Computed values

| Crystal | Space group | Case | Functional | E_f [eV atom⁻¹] |
|---|---|---|---|---|
| Zn7TlAlGe7As16 | P-4 | - | DFT-HSE06 | -0.22 |
| NaSc6OsI12 | R-3 | - | DFT-r2SCAN | -1.29 |
| OsIr | P-3m1 | - | DFT-r2SCAN | -0.01 |
| Ba2GaHfO5F | I4mm | - | DFT-r2SCAN | -3.23 |
| Ca4BiPO | P4/nmm | non-spin-polarized | r2SCAN+rVV10 | -1.84 |
| MgCr5S8 | I-4m2 | - | DFT-r2SCAN | -1.11 |
| Fe12Sb2O21 | P2/c | - | r2SCAN+U | -1.65 |
| manganese mononitride | P63/mmc | - | DFT-r2SCAN | -0.53 |
| SnIr2O6 | Pmma | - | DFT-r2SCAN | -1.23 |
| Hf7B10N2 | P-3m1 | - | DFT-r2SCAN | -1.24 |
| double perovskite calcium orthotellurate | - | - | DFT-HSE06 | -2.43 |
| Ag3SbSe2S2 | C2 | - | r2SCAN+rVV10 | -0.14 |
| Mg15BAsS15 | R3m | - | r2SCANh | -1.49 |
| TlInP2 | I-42d | - | DFT-r2SCAN | -0.11 |
| zinc germanium nitride | Pca21 | - | DFT-r2SCAN | -0.33 |
| AgZnBeAlTe4 | I-4 | - | r2SCAN+rVV10 | -0.43 |